First-principles data

Task: estimate the HSE06+SOC result for p-type conduction in NaCa$_{2}$IO$_{6}$ (P2$_{1}$/c, no. 14) (remark: The holes are so heavy that they may hop rather than move in bands, which the calculation assumes).
Answer: Seebeck coefficient at 300 K (doping 1e+18 per cm³) 833 μV/K, Seebeck coefficient at 300 K (doping 1e+19 per cm³) 634 μV/K, Seebeck coefficient at 300 K (doping 1e+20 per cm³) 436 μV/K and Seebeck coefficient at 300 K (doping 1e+21 per cm³) 235 μV/K

Q: What does r2SCAN+SOC give for electrons as charge carriers in monoclinic Ca$_{2}$Nb$_{2}$O$_{7}$?
A: The Seebeck coefficient at 300 K (doping 1e+18 per cm³) is -570 μV/K, the Seebeck coefficient at 300 K (doping 1e+19 per cm³) is -373 μV/K, the Seebeck coefficient at 300 K (doping 1e+20 per cm³) is -183 μV/K and the Seebeck coefficient at 300 K (doping 1e+21 per cm³) is -72 μV/K.